First-principles data

With GAM, we obtain for ordered Hf0.25Zr0.75O2 (space group P2/m) a frequency of the lowest Γ-point optical mode (negative values denote imaginary frequencies) of 76.99 cm^-1.

With DFT (r2SCAN), we obtain for NiPtTi2Ge2 (space group R3m) (+2% [0001] uniaxial strain) a frequency of the lowest Γ-point optical mode (negative values denote imaginary frequencies) of 112.0 cm^-1.